DFT results

## NbSbO5 (C2/c)
r2SCAN results
cell volume per atom: 12 Å^3/atom

## FeCo4Ga5 (R-3m)
r2SCAN results
density ρ: 8.99 g/cm^3
energy relative to competing phases: 89 meV per atom
E_coh: 3.91 eV per atom
density of states at the Fermi level: 0.31 per eV per atom

## CaNiAs (I41md)
r2SCAN results
remark: another defect is cheaper
formation energy of the most stable exchange antisite pair: 2.37 eV

## TlBC4N4 (thallium tetracyanoborate) (I41/a), gap: G0W0, wavelength: 589, thickness: 500
r2SCAN+rVV10 with independent particles and G0W0's gap results
spread in the absorption edge across light polarizations: 0.09 eV
α(589 nm): 0.00 per μm
theoretical maximum solar cell efficiency for a film 500 nm thick: 0.0 %
IPA optical dielectric constant: 2.71
Abbe no.: 55.5

## ZnInAsTe (R3m)
r2SCANh results
calculated band gap: 1.1 eV

## Ca3MgIn2 (Cmmm)
r2SCAN results
compression modulus: 34 GPa

## Cu(NH3)2(C2N3)2 (P21/c)
r2SCAN+rVV10 results
remark: the magnetic order is undecided
highest magnetic moment on any atom: 0.67 μB
saturation magnetic polarisation J_s: 0.06 T
E(lowest non-FM order) − E(FM): 0.0 meV per magnetic atom

## V5Si3 (pentavanadium trisilicide) (I4/mcm), (310) surface
r2SCAN results
surface energy per unit area: 2.5 J m-2